DFT results

Calculations on a Cl atom (bonded to Al; one of 3 alike) of intact adsorbed AlCl3 on α-cristobalite SiO₂(101) surface with 4.9 F atoms per nm² (at a coverage of 0.61/nm²) with r²SCAN+rVV10 yield a Cl–Al bond length of 2.09 angstrom and a height relative to the topmost heavy atom of the surface before adsorption of 1.4 angstrom.